{"formula": "hexagonal Hf2GeN", "sg": "#194", "case": "sulfur at an interstitial site", "xc": "r²SCAN", "change in total magnetic moment of the cell on adding one S atom [μB]": 0.00}
{"formula": "orthorhombic TiV3C", "sg": "#62", "case": "sulfur at an interstitial site", "xc": "r²SCAN", "change in total magnetic moment of the cell on adding one S atom [μB]": 0.00}
{"formula": "hexagonal Hf5Si3N", "sg": "#193", "case": "sulfur at an interstitial site", "xc": "r²SCAN", "change in total magnetic moment of the cell on adding one S atom [μB]": 0.00}
{"formula": "cubic Ti4C3N", "sg": "#221", "case": "sulfur at an interstitial site", "xc": "r²SCAN", "change in total magnetic moment of the cell on adding one S atom [μB]": 0.00}
{"formula": "GaAl3O6", "sg": "R-3", "case": "interstitial S", "xc": "r²SCAN", "change in total magnetic moment of the cell on adding one S atom [μB]": 0.00}